Computed values

Task: estimate the r2SCAN result for RuPN (Pmn2₁, No. 31).
Answer: nearest-neighbor distance averaged over P atoms 1.693 angstrom

Task: estimate the HSE06 result for In₂Al₂BP₅ (Cm, No. 8).
Answer: nearest-neighbor distance averaged over P atoms 2.172 angstrom

Q: What does r2SCAN give for GaAl₂B₂P₄N (Imm2, No. 44)?
A: The nearest-neighbor distance averaged over P atoms is 2.055 angstrom.

Q: What does HSE06 give for AlB₂AsPSb (Cm, No. 8)?
A: The nearest-neighbor distance averaged over P atoms is 2.040 angstrom and the nearest-neighbor distance averaged over As atoms is 2.147 angstrom.

Task: estimate the HSE06 result for In₂Al₂BAs₄P (Cm, No. 8).
Answer: nearest-neighbor distance averaged over P atoms 2.234 angstrom and nearest-neighbor distance averaged over As atoms 2.262 angstrom

Task: estimate the HSE06 result for In₂Al₂BAs₃P₂ (Cm, No. 8).
Answer: nearest-neighbor distance averaged over P atoms 2.114 angstrom and nearest-neighbor distance averaged over As atoms 2.312 angstrom

Task: estimate the HSE06 result for In₂Al₂BAs₂P₃ (Cm, No. 8).
Answer: nearest-neighbor distance averaged over P atoms 2.115 angstrom and nearest-neighbor distance averaged over As atoms 2.339 angstrom